Calculated properties

According to DFT (PBEsol), MgNi3O4 (R-3m) (ε_biax = +1.2% in the (11-20) plane) has a magnetization M of 0.0 μB/atom.